First-principles data

Calculations on fluorite calcium fluoride (optimized from an Immm cell) with PBEsol+D3 yield an energy relative to the fluorite phase of 0.000 meV per atom.
With RPA@r2SCAN, we obtain for cubic strontium fluoride (Fm-3m) (initial structure: Pnma) (remark: doubtful: a label or description may not fit the structure that was computed) an energy relative to the fluorite phase of 0.230 meV per atom.